Compound & Symmetry & System & Method & Result \\
\hline
cubic Ca$_{3}$Ga & Pm$\bar{3}$m & - & r2SCAN & ΔE$_{f}$ -0.15 eV/atom \\
Sn2SiSe4 & Pnma & (100) surface & r2SCAN & ionization potential 4.79 eV \\